Simulation summary

Calculations on Ba5LaTh25P32 in P2/m with DFT-r2SCAN yield an energy of formation of -1.65 eV per atom.
With DFT-PBEsol, we obtain for the gallium thorium oxide GaThO in R-3m an energy of formation of -2.02 eV per atom.
Calculations on the calcium lanthanum palladium boride CaLaPd6B in F-43m with DFT-r2SCAN yield an energy of formation of -0.75 eV per atom.
With DFT-r2SCAN, we obtain for the scandium tantalum germanide ScTaGe in P-62m an energy of formation of -0.51 eV per atom.
With DFT-r2SCAN, we obtain for the yttrium germanide Y27Ge53 in C2 an energy of formation of -0.65 eV per atom.
With DFT-r2SCAN, we obtain for Rb12Zn17GeS24 in C2 an energy of formation of -1.12 eV per atom.
Calculations on GeSeS in P2_1/c with r2SCAN+rVV10 yield an energy of formation of -0.33 eV per atom.
With DFT-r2SCAN, we obtain for Cu2Ge2Te3 in R-3m an energy of formation of 0.03 eV per atom.
With r2SCAN+rVV10, we obtain for Ba2Pb6La4V5S22 in P-1 an energy of formation of -1.52 eV per atom.
Measurements on CrN (Fm-3m) find a formation enthalpy of -125 kJ/mol, or -0.648 eV/atom (298 K). With DFT-r2SCAN, we obtain for rock-salt CrN in Fm-3m an energy of formation of -0.86 eV per atom.
Experiment gives MgS (Fm-3m) a formation enthalpy of -79.4 kcal/mol (298 K). With DFT-HSE06, we obtain for rock-salt MgS an energy of formation of -1.59 eV per atom.
Calculations on the silver magnesium aluminum oxide Ag8MgAl7O16 in C2/m with DFT-r2SCAN yield an energy of formation of -2.10 eV per atom.
With DFT-r2SCAN, we obtain for the Ta-Mo-Pt compound Ta6Mo5Pt in Immm an energy of formation of -0.31 eV per atom.
Calculations on Cu14In6Ga7IrO28 in P-3 with r2SCANh yield an energy of formation of -1.35 eV per atom.
In experiments on Na2SnO3 (phase not stated), the formation enthalpy is -276 kcal/mol, or -1.99 eV/atom (298 K). Calculations on the sodium tin oxide Na2SnO3 in Cmcm with DFT-r2SCAN yield an energy of formation of -1.76 eV per atom.
With DFT-r2SCAN, we obtain for the ruthenium iridium boride Ru2Ir3B3 in Amm2 an energy of formation of -0.18 eV per atom.